Computed values

[r2SCAN] InRhO₃ perovskite, (100) surface, 8.1 Å film: VBM depth below vacuum = 5.30 eV
[HSE12s] PbHfO₃ [R3̄], (112̄0) surface, 11.3 Å film: VBM depth below vacuum = 6.75 eV
[LDA] CdO [P6₃/mmc], (0001) surface, 4.7 Å film: VBM depth below vacuum = 5.70 eV
[HSE06] MgCdS₂ [R3m], (112̄0) surface, 8.1 Å film: VBM depth below vacuum = 6.78 eV
[r2SCAN] HgZn2Te3 [Imm2], (010) surface, 19.7 Å film: VBM depth below vacuum = 5.17 eV
[HSE06+D3(BJ)] Ca₂HgBr₆ [C2/m], 2D sheet, 2 layers: VBM depth below vacuum = 7.88 eV
[r2SCAN] SnTe2 [Pa-3], (110) surface, 5.3 Å film: VBM depth below vacuum = 4.95 eV
[r2SCAN] Pb₅STe₄ [R3̄m], (112̄0) surface, 9.0 Å film: VBM depth below vacuum = 4.92 eV
[HISS] K2HOBr [P21/m], (010) surface, 4.2 Å film: VBM depth below vacuum = 6.75 eV
[HSE06] HgZn4S3Se2 [Imm2], (010) surface, 7.9 Å film: VBM depth below vacuum = 6.31 eV
[MGGAC] CdAt₂ [R3̄m], 2D sheet, 3 layers: VBM depth below vacuum = 6.37 eV
[PBEsol] Sr2SbBr [R-3m], (11-20) surface, 11.9 Å film: VBM depth below vacuum = 3.70 eV
[LDA] orthorhombic CaTiO₃ [Pnma], (001) surface, 8.0 Å film: VBM depth below vacuum = 6.41 eV
[LDA] Ga₃NPAs [Imm2], (010) surface, 7.4 Å film: VBM depth below vacuum = 4.92 eV
[HISS] GaAl₄PSb₄ [Imm2], (100) surface, 8.5 Å film: VBM depth below vacuum = 5.67 eV
[HSE06] Ca₃Ga₂O₆ [I4/mmm], (101) surface, 11.1 Å film: VBM depth below vacuum = 6.11 eV
[r²SCAN+rVV10] Rb₂Te₅ [C2/m], (001) surface, 15.3 Å film: VBM depth below vacuum = 3.41 eV
[HSE06] Ge₂SeTe [Cm], (010) surface, 8.1 Å film: VBM depth below vacuum = 5.16 eV
[HSE06] Tl₄InBr₅ [I4/m], (100) surface, 10.3 Å film: VBM depth below vacuum = 5.67 eV
[HSE06] diamond cubic Si [Fd3̄m], (311) surface, 9.8 Å film, hydrogen-capped: VBM depth below vacuum = 5.38 eV
[HSE06] SnF₃ [Fm3̄m], (001) surface, 13.0 Å film: VBM depth below vacuum = 8.38 eV
[HISS] La₂SeF₂Cl₂ [R3̄m], 2D sheet, 1 layer: VBM depth below vacuum = 7.71 eV
[r²SCAN+D3(BJ)] KRhTe2 [P-3m1], (10-10) surface, 10.6 Å film: VBM depth below vacuum = 4.18 eV
[r²SCAN+SOC] AlB₂P₂As [C2], (100) surface, 5.1 Å film: VBM depth below vacuum = 5.20 eV
[HSE06] Sc₄TiO₄Se₄ [C2/m], (100) surface, 19.7 Å film: VBM depth below vacuum = 4.08 eV
[r2SCAN] TlAuI₆ [C2/m], (100) surface, 7.2 Å film: VBM depth below vacuum = 5.79 eV
[r2SCAN] cubic HgF₂, (110) surface, 21.5 Å film: VBM depth below vacuum = 7.61 eV
[r2SCAN] NaAlSe₂ [C2/m], (001) surface, 16.9 Å film: VBM depth below vacuum = 6.50 eV
[HSE06] Na₂CN₂ [C2/m], (100) surface, 7.1 Å film: VBM depth below vacuum = 4.62 eV
[r²SCAN+D4] tetragonal MgF₂, (001) surface, 13.8 Å film: VBM depth below vacuum = 8.24 eV
[r2SCAN] Rb₂PdN₂O₄Cl₂ [Cmce], (001) surface, 11.6 Å film: VBM depth below vacuum = 6.20 eV
[PBEsol] Ca₂PbSnO₆, (010)-oriented film, about 12 Å thick (on the ordered crystal's own axes), with S for the outermost O: VBM depth below vacuum = 6.57 eV